- KCu2PS4 (space group Pmn21): DFT-r2SCAN shear modulus 4 GPa, Young's modulus 12 GPa
- LaCrB4 (space group Pbam): DFT-r2SCAN shear modulus 160 GPa, Young's modulus 370 GPa
- Nb₃BiNa₄O₁₂ (space group R-3): DFT-r2SCAN shear modulus 39 GPa, Young's modulus 101 GPa
- Sr₃Na₂O₄ (space group R-3m): r2SCAN+rVV10 shear modulus 52 GPa, Young's modulus 129 GPa
- Al8CON6 (space group Pmn21): DFT-r2SCAN shear modulus 121 GPa, Young's modulus 302 GPa
- Ho2Pt (space group Pnma): DFT-r2SCAN shear modulus 25 GPa, Young's modulus 69 GPa
- ScZr2Cu2 (space group I4/mmm): DFT-PBEsol shear modulus 40 GPa, Young's modulus 107 GPa
- Zr₈O₈TeSe₃S₄ (space group P4mm): r2SCAN+rVV10 shear modulus 51 GPa, Young's modulus 125 GPa
- Zr₄O₆(OH)₄·H₂O (space group C2/c): DFT-r2SCAN shear modulus 46 GPa, Young's modulus 115 GPa
- SnMo₂B₂ (space group I-4m2): DFT-r2SCAN shear modulus 51 GPa, Young's modulus 137 GPa
- In₂CdSe₂S₂ (space group F-43m): DFT-r2SCAN shear modulus 21 GPa, Young's modulus 57 GPa
- ZnGa2GeAsP3 (space group Cmc21): DFT-r2SCAN shear modulus 54 GPa, Young's modulus 132 GPa
- Ti₅Zn₂N₄ (space group P-3m1): DFT-r2SCAN shear modulus 125 GPa, Young's modulus 307 GPa
- Mg3ZnO4 (space group Pmn21): DFT-r2SCAN shear modulus 48 GPa, Young's modulus 128 GPa
- MgCuSiPN₄ (space group I-4): DFT-r2SCAN shear modulus 110 GPa, Young's modulus 279 GPa
- Zr2Al3C4 (space group P63/mmc): DFT-r2SCAN shear modulus 163 GPa, Young's modulus 384 GPa; vs measured: Zr2Al3C4 (P63mc): shear modulus 152 GPa (ceramic), Young's modulus 362 GPa (ceramic)
- CeSi₂ (space group I4₁/amd): DFT-r2SCAN shear modulus 38 GPa, Young's modulus 98 GPa
- TaTi₂C₂As₂ (space group P-3m1): DFT-r2SCAN shear modulus 88 GPa, Young's modulus 228 GPa
- Nb₈GaLi₇O₁₆ (space group P-3m1): DFT-r2SCAN shear modulus 88 GPa, Young's modulus 222 GPa
- YNiGe (space group Pnma): DFT-r2SCAN shear modulus 63 GPa, Young's modulus 160 GPa
- Ti₄In₂N₃ (space group R-3m): DFT-r2SCAN shear modulus 97.5 GPa, Young's modulus 245 GPa
- Sc₆S₇ (space group R-3): r2SCAN+rVV10 shear modulus 42 GPa, Young's modulus 106 GPa
- VLaC₂ (space group Pnma): DFT-r2SCAN shear modulus 73 GPa, Young's modulus 186 GPa
- NiZnBa₂O₅ (space group P-62m): r2SCAN+U shear modulus 47 GPa, Young's modulus 119 GPa
- Zr3Nb3CN5 (space group P4mm): DFT-r2SCAN shear modulus 153 GPa, Young's modulus 388 GPa
- AlKTeSe (space group Fmmm): r2SCAN+rVV10 shear modulus 17 GPa, Young's modulus 41 GPa
- Ca3Pb3Bi6Te16 (space group C2/m): r2SCAN+rVV10 shear modulus 18 GPa, Young's modulus 47 GPa
- Hf₂N₃H₂ (space group P6₃/mmc): r2SCAN+D4 shear modulus 61 GPa, Young's modulus 147 GPa
- Mn₃Ni₁₁O₁₆ (space group C2/m): r2SCAN+U shear modulus 93 GPa, Young's modulus 237 GPa
- ThAgPO (space group R-3m): DFT-r2SCAN shear modulus 59 GPa, Young's modulus 152 GPa
- Nb₂Ta₃S₂ (space group I4/mmm): DFT-PBEsol shear modulus 74 GPa, Young's modulus 190 GPa
- Y₄Rh₃O₆H₂Se₂S₂ (space group P-3m1): r2SCAN+D4 shear modulus 41 GPa, Young's modulus 108 GPa